Calculated properties

Calculations on Sb$_{2}$SeS$_{2}$ in C2/m with r2SCAN+rVV10 yield a formation energy of -0.28 eV per atom.
Calculations on a (0001) slab of Hf$_{4}$Sn$_{2}$N$_{3}$ in P$\bar{3}$m1 with r²SCAN yield a work function of 4.95 eV.
Calculations on Zr$_{5}$In$_{2}$C$_{3}$H$_{2}$ in P3m1 with r²SCAN yield a volume of 15.0 Å³ per atom.
Calculations on ScAl$_{13}$As$_{14}$ in R3 with r2SCAN+rVV10 yield a net magnetic moment of 0.00 μB per atom.
With r²SCAN, we obtain for Sc$_{2}$HfAl$_{2}$C$_{4}$ in R$\bar{3}$m a shear modulus of 139 GPa and a Young's modulus of 331 GPa.
Calculations on MgNb3Ru4 in I4/mmm with r²SCAN yield a volume of 15.4 Å³ per atom.
Calculations on a (111) slab of LiCu$_{6}$O$_{8}$ in Fm$\bar{3}$m (slab: large) with r²SCAN yield an adsorption energy of OH by r2SCAN of 0.89 eV, an adsorption energy of H2O by r2SCAN of -0.52 eV and an adsorption energy of OH less that of H2O by r2SCAN of 1.41 eV.
Calculations on Ti$_{8}$Nb$_{3}$SbO$_{26}$ in P1 with r²SCAN yield a shear modulus of 86 GPa and a Young's modulus of 217 GPa.
With r²SCAN, we obtain for a (111) slab of alpha-germanium a surface energy of 1.35 J/m². Experiment gives the (111) surface of Ge (Fd-3m) a surface energy of 1.1 J/m² ((111) face).
Calculations on CsAg$_{2}$VSe$_{3}$S in P1 with G0W0@r2SCAN (with r2SCAN's spin-orbit coupling added) yield a calculated least direct gap by G0W0 with spin-orbit coupling of 2.11 eV and a calculated excess of the least direct gap over the band gap by G0W0 with spin-orbit coupling of 0.19 eV.
Calculations on Sr$_{2}$ZrSiO$_{6}$ in Fm$\bar{3}$m with HSE yield a calculated least direct gap of 5.43 eV.
Calculations on tetragonal spinel copper manganite with r²SCAN yield a largest atomic moment of 2.98 μB, a magnetisation of 0.00 T, a size of the spin polarisation at Fermi level of 0.00 % and a lead of parallel spins over the best other order of -8 meV per magnetic atom.